{"compound": "γ′-GaSe", "space_group": "R-3m", "system": "sheet, 2 layers", "measured": "GaSe (phase not stated): electron affinity 3.35 eV", "method": "rev-vdW-DF2", "electron affinity [eV]": 4.41}
{"compound": "rhombohedral Mg2Pb3S3Se2", "space_group": "R-3m", "system": "(11-20) slab, d_slab = 6.0 Å", "method": "EV93", "electron affinity [eV]": 3.59}
{"compound": "rhombohedral thallium arsenic selenide", "space_group": "R3m", "system": "(11-20) slab, d_slab = 4.9 Å", "method": "HSE06@PBE", "electron affinity [eV]": 2.50}
{"compound": "Al3PAs2", "space_group": "Imm2", "system": "(010) surface, 6.0 Å film", "method": "r2SCAN", "electron affinity [eV]": 5.01}
{"compound": "GeSSe", "space_group": "Pmm2", "system": "sheet, 3 layers", "method": "HISS", "remark": "doubtful", "electron affinity [eV]": 3.63}
{"compound": "monoclinic Zn2VO4", "space_group": "C2/m", "system": "(100) slab, d_slab = 5.1 Å", "method": "PBEsol", "electron affinity [eV]": 4.02}
{"compound": "orthorhombic potassium aurate(III)", "space_group": "Cmcm", "system": "(100) slab, d_slab = 4.3 Å", "method": "WC", "electron affinity [eV]": 1.83}
{"compound": "tetragonal Cu2ZnCl4", "space_group": "I-42m", "system": "(101) slab, d_slab = 9.5 Å", "method": "r2SCAN", "electron affinity [eV]": 3.59}